{"formula": "triclinic K2Li8NbO10Ta", "sg": "P1", "case": "(010) biaxial strain, ε = +1.6%", "xc": "LDA", "longest center-to-vertex distance in the Ta coordination polyhedron [Å]": 2.301, "relative change in the (010) interplanar spacing [%]": -0.965}
{"formula": "orthorhombic C2TaTi", "sg": "Pmmn", "case": "uniaxial strain ε = +0.8% along [100]", "xc": "r2SCAN", "longest center-to-vertex distance in the Ta coordination polyhedron [Å]": 2.235, "⟨ε_⊥⟩ [%]": -0.155}
{"formula": "monoclinic MoPt4Si6Ta", "sg": "Pm", "case": "uniaxial strain ε = +0.8% along [001]", "xc": "PBE", "longest center-to-vertex distance in the Ta coordination polyhedron [Å]": 2.981, "⟨ε_⊥⟩ [%]": -0.226}
{"formula": "monoclinic NbO5Ta", "sg": "Pm", "case": "at p = 3 GPa", "xc": "r2SCAN", "longest center-to-vertex distance in the Ta coordination polyhedron [Å]": 2.167, "dilatation ΔV/V [%]": -1.321}
{"formula": "monoclinic CaHfO8Ta2", "sg": "P2", "case": "uniaxial strain ε = -0.8% along [001]", "xc": "PBE", "longest center-to-vertex distance in the Ta coordination polyhedron [Å]": 2.066, "⟨ε_⊥⟩ [%]": 0.253}
{"formula": "orthorhombic O5TaV", "sg": "Pmn21", "case": "(100) biaxial strain, ε = +3%", "xc": "PBE", "longest center-to-vertex distance in the Ta coordination polyhedron [Å]": 2.291, "relative change in the (100) interplanar spacing [%]": -2.250}
{"formula": "orthorhombic TaW2", "sg": "Fmmm", "case": "(001) biaxial strain, ε = +1.5%", "xc": "PBE", "longest center-to-vertex distance in the Ta coordination polyhedron [Å]": 2.837, "relative change in the (001) interplanar spacing [%]": -1.423}
{"formula": "monoclinic aluminum tantalate", "sg": "C2/m", "case": "uniaxial strain ε = -1.5% along [010]", "xc": "PBE", "longest center-to-vertex distance in the Ta coordination polyhedron [Å]": 2.302, "⟨ε_⊥⟩ [%]": 0.407}
{"formula": "monoclinic yttrium tantalate", "sg": "P21", "case": "(010) biaxial strain, ε = +0.5%", "xc": "PBE", "longest center-to-vertex distance in the Ta coordination polyhedron [Å]": 2.191, "relative change in the (010) interplanar spacing [%]": -0.356}
{"formula": "orthorhombic Mg2ScTa", "sg": "Pmm2", "case": "(001) biaxial strain, ε = -1%", "xc": "PBEsol", "longest center-to-vertex distance in the Ta coordination polyhedron [Å]": 3.135, "relative change in the (001) interplanar spacing [%]": 1.326}
{"formula": "orthorhombic tantalum pentoxide", "sg": "Pmmn", "case": "(010) biaxial strain, ε = +1.5%", "xc": "PBE", "longest center-to-vertex distance in the Ta coordination polyhedron [Å]": 2.196, "relative change in the (010) interplanar spacing [%]": -1.220}
{"formula": "orthorhombic AsNb3P3Ta", "sg": "Pmm2", "case": "uniaxial strain ε = +1.5% along [100]", "xc": "PBEsol", "longest center-to-vertex distance in the Ta coordination polyhedron [Å]": 2.547, "⟨ε_⊥⟩ [%]": -0.463}
{"formula": "orthorhombic N4Nb2TaZr", "sg": "Pmm2", "case": "(001) biaxial strain, ε = -1%", "xc": "r2SCAN", "longest center-to-vertex distance in the Ta coordination polyhedron [Å]": 2.222, "relative change in the (001) interplanar spacing [%]": 0.624}
{"formula": "Ta3Mo2C5", "sg": "Immm", "case": "-1% biaxial strain in the (100) plane", "xc": "PBE", "longest center-to-vertex distance in the Ta coordination polyhedron [Å]": 2.217, "relative change in the (100) interplanar spacing [%]": 0.706}
{"formula": "TaMo", "sg": "Cmmm", "xc": "PBE", "longest center-to-vertex distance in the Ta coordination polyhedron [Å]": 2.838}
{"formula": "orthorhombic Ge4TaTi", "sg": "F222", "case": "(100) biaxial strain, ε = +0.5%", "xc": "PBE", "longest center-to-vertex distance in the Ta coordination polyhedron [Å]": 2.923, "relative change in the (100) interplanar spacing [%]": -0.287}